Ag diffusion in bulk Ir | DFT (PBEsol) (remark: the same calculation in r2SCAN missed its lab check) | energy difference between substitutional Ag and the most stable state of Ag there: 0.00 eV | relative stability of the Ag_Ir–V_Ir pair (energy above the most stable Ag state there): 1.69 eV